Simulation summary

- Y3RuSn3Ge2 (P-62m), +1.5% uniaxial strain along [1-100], other dimensions held: r2SCAN DOS within ~0.2 eV of E_F 0.510 states/eV per atom, strain energy E_s 0.774 meV atom⁻¹, applied uniaxial stress (σ > 0 for tension) 0.886 GPa